LiBa2N (P42/nmc), (110) slab, Ba termination above N
functional: r2SCAN+rVV10
E_vac − EF: 2.2 eV